| formula | symmetry | case | functional | remark | result |
|---|---|---|---|---|---|
| BaCu4As2 | Cmmm | +2.4% biaxial strain in the (100) plane, other dimensions held | DFT (PBEsol) | without LO-TO splitting | top zone-centre optical mode 253 cm^-1 |
| ordered Mg0.4Cd0.6S | No. 44 | biaxial ε∥ = -1%, (100) plane | HISS | - | calculated minimum vertical band gap 3.315 eV |
| Na3Sr3P2Sb | No. 189 | - | mBEEF | - | CBM effective mass 0.30 m_0 |
| ordered Pb2TeBr1.5Cl0.5 | No. 8 | - | rVV10 | - | CBM effective mass 0.22 m_0 |